We ran r2SCAN on In4IrLa [Pmma] and found that its volume is 23.6 Å^3/atom.